With DFT-PBEsol, we obtain for Cr2GaC (R3m) a lowest ω_opt(Γ) (< 0 if imaginary) of 125.1 cm^-1.